At the LAK level, CoNiGe₂Si₂ (space group R3m, #160) shows a D(E) averaged from about 0.2 eV below to about 0.2 eV above E_F of 0.195 states/eV per atom.
At the EAM (force field) level, TaTiCo₆ (space group Pmm2, #25) (+1% biaxial strain in the (001) plane) shows a strain energy E_s of 1.938 meV/atom and a mean biaxial stress (tension positive) of 2.471 GPa.
At the GGA-PBEsol level, UIrSi (space group Pnma, #62) (+1% biaxial strain in the (001) plane) shows a volume per atom of 17 Å³/atom.
At the r2SCAN-L level, Nb₂Mn₃Rh (space group P6₃/mmc, #194) shows a calculated bandgap energy of 0.0 eV.
At the GGA-PBEsol level, La3Ni2N6 (space group I4/mmm) (remark: not the ground state; doubtful) shows a B_0 of 148 GPa.
According to GGA-PBEsol, Ag2PdO2 (space group Immm) (+2% biaxial strain in the (010) plane) (remark: without LO-TO splitting) has a maximum zone-center phonon frequency (no LO-TO splitting) of 467 cm^-1.
At the PET-OMat-S (machine-learned potential) level, Al2SSe2 (space group Cc) (on the lattice of Ga2SSe2) shows a shear modulus (VRH average) of 21.06 GPa, an aggregate Young's modulus Y (VRH) of 49.50 GPa, a ν (Hill average) of 0.175, a polycrystalline longitudinal sound velocity of 4.094 km s⁻¹, a polycrystalline transverse sound velocity of 2.569 km s⁻¹ and a θ_D from elastic constants of 286.5 K.
At the r²SCAN level, MnCr₆Ga₆ (space group Immm, #71) shows a maximum atom-resolved spin moment of 3.935 Bohr magnetons.
According to LDA, MgNb₂Pt₉ (space group P4/mmm, #123) (remark: doubtful: it includes the strain energy of another functional's geometry) has a ΔE_f of -0.7 eV atom⁻¹.
At the r2SCAN+rVV10 level, GaBP₂ (space group Aem2, #39) shows a calculated bandgap energy of 0.2 eV.
According to LDA, In₂AlSb₃ (space group Imm2, #44) has an effective mass of electrons of 0.02 m₀.
At the MS2 level, ordered Hf₀.₅Zr₀.₅Sb₀.₅As₀.₅ (space group P-6m2, #187) shows a D(E) averaged from about 0.4 eV below to about 0.4 eV above E_F of 0.289 states/eV per atom.
At the SevenNet-l3i5 (machine-learned potential) level, In₅NPSb₃ (space group Cm, #8) (remark: without LO-TO splitting) shows a maximum zone-center phonon frequency (no LO-TO splitting) of 366 cm^-1.
According to WC, Sr₂FeZnO₆ (space group Fm-3m, #225) (at 3 GPa) has a magnetic moment per atom of 0.4 μB per atom.
According to LAK, Na₄CdAs₂ (space group R-3m, #166) (remark: doubtful: it includes the strain energy of another functional's geometry) has a ΔE_f of -0.5 eV atom⁻¹.
According to GGA-PBEsol, Rb₃SiTe₃ (space group C2/m, #12) has a lowest zone-center optical phonon frequency (negative if imaginary) of 35.67 cm^-1, an ε_∞ (isotropic average) of 4.865 and a mean long-wavelength refractive index of 2.206.